Calculations on the dissociation of adsorbed CH<sub>3</sub>CH<sub>2</sub>OH into adsorbed CH<sub>3</sub>CH<sub>2</sub>O and H on O-precovered Ru(0001) (9.8 O atoms per nm²) (1.02 nm² cell) with RPBE//rev-vdW-DF2 (remark: any barrier to entering the layer is left out) yield an energy of the transition state relative to the gas-phase reactant of 1.03 eV.